Calculated properties

Crystal, Case, Theory, Remark, Energy change on moving the solute from a substitutional site in bulk Cu to the segregation site [eV]
Ta at the Σ19(331)[1-10] STGB in fcc Cu, "replacing Cu at the most compressed boundary site, coverage of one solute atom per 1.11 nm²", DFT-r2SCAN, this method missed its lab check, 0.13